gaseous LaH3 by PBE0-D3(BJ) → r(La-H) between the central atom and the ligand 2.088 Å, intrinsic atomic orbital (IAO) charge of the central La atom 1.02 e, q(La) of the central atom from Bader analysis 1.90 e